Calculated properties

Q: What does RPBE + dilute-defect thermodynamics give for a Si antisite on the W site (SiW) in tungsten disilicide in I4/mmm (remark: not checked against measurements; may not be converged with the cell's size)?
A: The apparent defect formation energy at 300 °C, stoichiometric composition is 3.62 eV, the Arrhenius formation energy at 300 °C in Si-rich material (0.2 at.% excess Si) is 1.04 eV and the Arrhenius formation energy at 300 °C in W-rich material (0.2 at.% excess W) is 8.35 eV.